Computed values

- hexagonal Ni2ZrSb (P63/mmc): r²SCAN crystallographic density D_x 8.68 g/cm3, E_coh 4.97 eV atom⁻¹, N(E_F) 0.71 per eV per atom
- orthorhombic LaCuMgS3 (Cmcm): r2SCAN+rVV10 crystallographic density D_x 4.69 g/cm3, energy relative to competing phases 18 meV atom⁻¹, E_coh 4.92 eV atom⁻¹
- tetragonal SrMnSbF (P4/nmm): r²SCAN crystallographic density D_x 5.32 g/cm3, energy relative to competing phases -44 meV atom⁻¹, E_coh 4.17 eV atom⁻¹
- Mn2TlPb2As2 (I4mm): r²SCAN crystallographic density D_x 8.55 g/cm3, E_coh 3.04 eV atom⁻¹, N(E_F) 0.246 per eV per atom
- FeGaN2 (Pna21): r2SCAN+rVV10 crystallographic density D_x 5.65 g/cm3, E_coh 4.77 eV atom⁻¹
- tetragonal Cs2V4O9 (I-42d): r2SCAN+U crystallographic density D_x 4.03 g/cm3
- V6PdPt (Pm-3): r²SCAN crystallographic density D_x 9.14 g/cm3, E_coh 5.05 eV atom⁻¹, N(E_F) 0.98 per eV per atom
- Pb2ZnF6 (Cmce): r²SCAN crystallographic density D_x 8.02 g/cm3, energy relative to competing phases -6 meV atom⁻¹, E_coh 3.95 eV atom⁻¹
- orthorhombic MnInOF3 (Amm2): r2SCAN+U crystallographic density D_x 4.98 g/cm3, energy relative to competing phases 67 meV atom⁻¹
- trigonal IrTeBr (P-3m1): r²SCAN crystallographic density D_x 8.23 g/cm3, energy relative to competing phases 19 meV atom⁻¹, E_coh 3.91 eV atom⁻¹
- monoclinic BaVCl3 (P21/m): r2SCAN+U+rVV10 crystallographic density D_x 3.88 g/cm3, energy relative to competing phases 321 meV atom⁻¹
- cubic LaCu3Ru4O12 (Im-3): r²SCAN crystallographic density D_x 7.37 g/cm3, energy relative to competing phases 5 meV atom⁻¹, E_coh 5.12 eV atom⁻¹, N(E_F) 0.36 per eV per atom